gas-phase dissociation InH2(SMe) → InH2 + SMe; CCSD(T)//ωB97X-D3(BJ) (remark: not checked against measurements); bond dissociation energy at 0 K 3.13 eV
gas-phase ligand-exchange reaction CuCl + AlI$_{3}$ → CuI + AlClI$_{2}$; PW6B95-D3(BJ)//ωB97X-D3(BJ) (remark: not checked against measurements); reaction enthalpy at 298 K -53.2 kJ/mol
O-vacancy defect in a-InGaZnO$_{4}$ cooled at 270 K ps⁻¹, average of all samples; HISS (remark: a learned potential made the glass; not checked against measurements); transition level below conduction band (+2/0, between each charge's most stable site) 0.17 eV
rutile TiO2, (110) film clamped to the lattice of IrO2, space group Cmm2; r2SCAN+rVV10 (remark: not checked against measurements); share of O in the valence band edge 1; share of Ti in the conduction band edge 0.95; share of O in the conduction band edge 0.05
the gas-phase dissociation ReO3Cl → ReO2Cl + O; CCSD(T)//ωB97X-D3(BJ) (remark: not checked against measurements; some of this molecule's thresholds have a large triples correction); bond dissociation energy at 0 K 5.90 eV
reaction Mo((CH3)3CN)2(N(CH3)2)2* + O* → Mo(CH3C(CH2)(CH3)N)((CH3)3CN)(N(CH3)2)2* + OH* on Mo(321); rev-vdW-DF2 (remark: this method missed its lab check); activation barrier from the separately adsorbed reactants 1.76 eV
O-doped Σ13 (510)[001] symmetric tilt GB in fcc Cu, solute in interstitial positions, 1.02 per nm² of boundary area; PBEsol + Landauer transport (remark: the same calculation in r2SCAN missed its lab check on pure metals' clean boundaries; may not be converged); specific resistance added to the clean boundary's 0.117 fΩ m²; specific resistance 0.228 fΩ m²; mean electron reflection probability 20.5 %; Landauer conductance per area 0.8999 ×10¹⁵ S/m²
oxygen-vacancy–hydrogen complex near the interface of an amorphous HfO$_{2}$ film on amorphous InGa$_{3}$Zn$_{2}$O$_{8}$, 2.5 Å deep in a-InGa$_{3}$Zn$_{2}$O$_{8}$, measured from interface 1; HSE06 hybrid DFT (remark: one site in one model; the passivant doesn't stay bonded at the defect); net spin moment (charge state +3) 0.00 μB; length of the H atom's shortest bond, to O (charge state +3) 0.980 Å; intrinsic atomic orbital (IAO) charge of the H atom (charge state +3) 0.37 e
beta-silicon carbide, Sb incorporated on the C sublattice (Sb$_{C}$), defect charge +1, carrier-phonon scattering not included; PBEsol (partly with r2SCAN force constants) + T-matrix and Boltzmann transport (remark: the same calculation in r2SCAN missed its lab check on dopants that give free carriers; the defect's scattering is probably a little low; may not be converged in the phonon mesh); lattice thermal conductivity at 300 K (1e17 defects/cm³) 477 W/(m K); lattice thermal conductivity at 300 K (1e18 defects/cm³) 446 W/(m K); lattice thermal conductivity at 300 K (1e19 defects/cm³) 346 W/(m K); lattice thermal conductivity at 300 K (1e20 defects/cm³) 167 W/(m K)
elementary step SiHCl$_{3}$* + * → SiCl$_{3}$* + H* on Ni(111); RPBE//rev-vdW-DF2 (remark: the path may rise further; it probably has a faster way to split; only an estimate, as no saddle converged; further bonds break past the saddle; the top lies below the separated reactants or products); energy of the transition state relative to the gas-phase reactant 0.18 eV
gaseous Rh(PH3)⁺, triplet, cation of: (phosphine)rhodium; B2GP-PLYP-D3(BJ)//ωB97X-D3(BJ) (remark: the singlet is spin-contaminated, so the true gap is probably about twice this); electronic energy of the singlet relative to the triplet 0.33 eV
monoclinic hafnium oxide (P2$_{1}$/c), F–vacancy complex (F$_{O}$–V$_{O}$), at O sites with 3 Hf neighbors (average 2.08 Å) and 3 Hf neighbors (average 2.08 Å), spin moment 0 μB in the +3 charge state and 1 μB in the +2 charge state; DD-r2SCAN (remark: the pair isn't bound at some charges; the host also self-traps holes; such barriers missed their lab check, and real ones can be far lower); classical capture barrier from the configuration-coordinate curves (hole capture at charge +2) 1.47 eV; Marcus capture barrier (hole capture at charge +2) 1.22 eV
alpha-quartz SiO2 (P3221), N on O's site, charge 0, spin 1/2, about C1 symmetry, nucleus: O with 2 Si at 1.61 to 1.62 Å, 2.74 Å from the atom with the most spin; DD-PBE0 on HSE06 geometries; isotropic ¹⁷O hyperfine coupling a -0.15 MHz; axial ¹⁷O hyperfine coupling b (A∥ = a + 2b) -1.51 MHz; quadrupole coupling eQVzz/h of ¹⁷O -5.37 MHz; net spin on the atom (in its Voronoi cell) 0.006 electrons
gaseous CI2, name: diiodomethylene; CCSD(T)//ωB97X-D3(BJ) (remark: not checked against measurements); vertical electron affinity 1.83 eV; adiabatic electron affinity 2.18 eV; anion vertical detachment energy 2.28 eV
HfI$_{4}$ adsorbed on the amorphous Al$_{2}$O$_{3}$ surface carrying 7.2 OH per square nanometre, molecular adsorption, coverage 0.90 nm⁻²; r2SCAN+rVV10 (remark: one small patch, and a learned potential made the glass; the surface is metastable, as it has a lower form; a bond of the surface opens); shortest bond from adsorbate I to surface Al 2.81 Å; shortest bond from adsorbate Hf to surface O 2.16 Å; shortest hydrogen bond (O-H···I, from the surface's H to the acceptor) 2.56 Å; largest change in Hf-I bond length on adsorption 0.273 Å
SiCl(CH3)2* → SiClCH3* + CH3* on W(110); r2SCAN+rVV10//rev-vdW-DF2 (remark: not checked against measurements); reaction energy (each species adsorbed separately) -0.26 eV
isolated neutral P–Cl diatomic system, lowest state identified, spin-unrestricted SCF; scalar-relativistic r2SCAN (remark: spin-contaminated, so the true ground state's may differ); net number of unpaired spins (0.4 Å apart) 0.00; net number of unpaired spins (0.45 Å apart) 0.00; net number of unpaired spins (0.5 Å apart) 0.00; net number of unpaired spins (0.6 Å apart) 0.00; net number of unpaired spins (0.7 Å apart) 0.00
gas-phase reaction Sc(iPr-amd)3 → Sc(iPr-amd)2 + iPr-amd, iPr-amd: N,N'-diisopropylacetamidinato; a collision-limit estimate on r2SCAN-D4//PBE0-D3(BJ) (remark: not checked against measurements); log10 of an upper bound on the high-pressure rate constant in s⁻¹ (200 °C) -26.5; log10 of an upper bound on the high-pressure rate constant in s⁻¹ (300 °C) -18.0; log10 of an upper bound on the high-pressure rate constant in s⁻¹ (400 °C) -12.0
layered hexagonal ZnO doped with 8.33 cat% Sr, held flat, unstressed, disorder represented by a single Zn$_{44}$Sr$_{4}$O$_{48}$ quasirandom cell; r2SCAN meta-GGA (remark: not checked against measurements); lattice constant a 3.475 Å; lattice constant c 4.572 Å
extra H atom at an interstitial site near the amorphous Al$_{2}$O$_{3}$/amorphous InGaZnO$_{4}$ interface, 5.2 Å deep in the amorphous Al$_{2}$O$_{3}$ measured from interface #2, number of bonds: 1 to O for charge +1 e, 1 to Al for charge -1 e; HSE06 hybrid DFT (remark: one site in one model; one charge is only metastable; this method missed its lab check); transition level above valence band of amorphous InGaZnO4 (+1/0) 5.56 eV; transition level below conduction band of amorphous InGaZnO4 (+1/0) -2.94 eV; transition level above valence band of amorphous Al2O3 (+1/0) 5.25 eV; transition level below conduction band of amorphous Al2O3 (+1/0) 0.19 eV; transition level above valence band of amorphous InGaZnO4 (+1/-1) 3.74 eV; transition level below conduction band of amorphous InGaZnO4 (+1/-1) -1.12 eV
isolated neutral Br–Ru diatomic system, lowest electronic state found, head-on collision, vs. center-of-mass energy; scalar-relativistic CCSD(T) (remark: not checked against measurements); distance of closest approach (at 1 eV) 1.808 Å; distance of closest approach (at 3 eV) 1.734 Å; distance of closest approach (at 10 eV) 1.584 Å; distance of closest approach (at 30 eV) 1.379 Å; distance of closest approach (at 100 eV) 1.125 Å; distance of closest approach (at 300 eV) 0.890 Å
an isolated pair of neutral Au and Hg atoms, lowest electronic state found, classical scattering by the repulsive part of the potential, by centre-of-mass energy; scalar-relativistic r2SCAN (remark: not checked against measurements); momentum-transfer cross section (at 100 eV) 6.12 Å²; momentum-transfer cross section (at 300 eV) 4.06 Å²; momentum-transfer cross section (at 1000 eV) 2.38 Å²; momentum-transfer cross section (at 3000 eV) 1.38 Å²
extra Sb atom in porous organosilicate glass (SiCOH) with two methyl groups to three Si, charge state +2, averaged over the lowest-energy site in each cell; r2SCAN meta-GGA (remark: the glass is a bond-switching model); Bader charge of Sb 1.20 e; net spin moment 1 μB
amorphous In-Ga-Zn-O (In:Ga:Zn = 3:2:1), Ga atom (bonded to 4 O; 3.85 Å from the defect) at interstitial H (charge +1; as a hydroxyl; nearest metals In at 2.6 Å, Ga at 2.6 Å, In at 2.8 Å, In at 3.1 Å and In at 3.1 Å); r2SCAN meta-GGA (remark: not checked against measurements; a learned potential made the glass; includes a lasting rearrangement of the glass; without the cell's charged background, about 0.2 eV higher per unit of positive charge; with the core hole its sign may differ); initial-state Ga 1s binding-energy shift (relative to its element's mean in the defect-free film) -0.06 eV; initial-state Ga 1s binding-energy shift (relative to the same atom without the defect) -0.10 eV